Formula; Space group; Functional; Formation energy from the elements [eV/atom]
LaPdPt2; No. 123; r2SCAN; -0.89
Y3NiAg; No. 12; r2SCAN; -0.23
BaSF6; C2; r2SCAN; -2.57
Na2MnSe2S; No. 12; r2SCAN; -1.02